First-principles data

Formula; Symmetry; System; Functional; Remark; Result
Sc₆AsSe₃(100) surface; P2₁/m; -; the study of a molecule's splitting in DFT (r2SCAN, on a path from the gas that only a learned potential relaxed); on (100); barrier to splitting gaseous H2 in r2SCAN 0 eV
Ni₈GaAs₂(110) surface; Immm; non-spin-polarized; r2SCAN+rVV10; -; surface energy 2.0 J/m2